Simulation summary

* orthorhombic Ba3O10Ta3 [No. 63]: r2SCAN shear modulus 74 GPa, Young's modulus 186 GPa
* monoclinic Na10Sb9Te20Y [No. 15]: r2SCAN volume 31.6 Å³/atom
* ilmenite-type silver bismuthate: HSE06 calculated band gap 0.45 eV; vs lab value: optical gap 0.87 eV (diffuse reflectance)
* orthorhombic Ba2BiInS4Se [No. 36], (010) surface: r2SCAN+rVV10 ionization energy 5.89 eV
* Sc2WO6 [P321], interstitial F: r2SCAN, against HSE06's band edges defect's donor level, below the conduction-band bottom 2.47 eV, defect's acceptor level, above the valence-band top 2.06 eV, defect's deepest level, from the nearer band edge 2.06 eV
* hexagonal BaGa4O7 [No. 176]: a search for surface states (r2SCAN) (remark: may differ on a face or cut of like energy) calculated part of the gap that surface states fill 0.37 eV, calculated reach of filled surface states into the gap 0.31 eV, calculated reach of empty surface states into the gap 0.05 eV
* rhombohedral Ca2Ga2Ir5 [No. 166], (11-29) surface: RPBE adsorption energy of N by RPBE -0.72 eV
* tetragonal Ga3Rh2Ru2Ti2 [No. 139]: r2SCAN bulk modulus 202 GPa
* orthorhombic CsTeTl [No. 62]: r2SCAN volume 44.0 Å³/atom
* Mg6AsPN2 [I-42m]: HSE06 calculated band gap 2.27 eV
* monoclinic Mg4N24OP12Zn4 [No. 8]: r2SCAN+rVV10 volume 11.6 Å³/atom
* ZnAl26As26Te [F-43m]: r2SCANh energy of formation -0.64 eV/atom
* La32O31Se8S16F [Pmm2]: r2SCAN volume 20.5 Å³/atom
* monoclinic K2Te3Y [No. 10]: r2SCAN shear modulus 12 GPa, Young's modulus 30 GPa
* Rb6K12Tm6RhV11O48 [P31m]: r2SCAN density 4.15 g/cm³, energy above competing phases 16 meV/atom
* orthorhombic B4Ta3 [No. 71], (110) surface: r2SCAN work function 4.34 eV
* LiCuGaAlS4 [I-4], (102) surface: r2SCAN+rVV10 surface energy 0.81 J/m2
* monoclinic Au5In20LiNaRh5 [No. 8]: r2SCAN volume 21.4 Å³/atom
* triclinic Cu2Nd3O28PS3Te4Ti [No. 1]: r2SCAN+U density 4.87 g/cm³
* triclinic Cs12GeSe12Zn5 [No. 1]: r2SCAN+rVV10 shear modulus 6 GPa, Young's modulus 17 GPa
* orthorhombic O9Ta3Y [No. 26]: r2SCAN hole self-trapping energy 1.04 eV, depth of the self-trapped hole's level 2.30 eV
* rhombohedral Cr2Tc2Ti3 [No. 166], (02-27) surface: r2SCAN surface energy 2.52 J/m2
* trigonal ordered Na0.5Li0.5Cu2Sn [No. 164]: r2SCAN+rVV10 bulk modulus 32 GPa
* triclinic AuGa24In7O48 [No. 1]: HSE06 net moment 0.00 μB/atom